Computed values

formula; symmetry; system; method; ΔE relative to the R3 ordered structure (54% unlike pairs) [meV atom⁻¹]
InGa2AlO6; R3; R3 order with 23% unlike pairs; PET-OMAD-S (machine-learned potential); 2.850
ScInGa2O6; R3; R3 order with 46% unlike pairs; DFT (PBEsol); 11.06